First-principles data

Within r²SCAN+rVV10, the reaction N-H* + TiF4 → N-TiF3* + HF (first ligand exchange) on β-Si3N4(0001) with 6.0 NH2 and 6.0 NH per nm² (1.50 nm² cell) is found to have a TS bond length of the new Ti-N bond of 1.88 Å, a TS bond length of the scissile N-H bond of 1.59 Å and a TS bond length of the scissile Ti-F bond of 2.88 Å.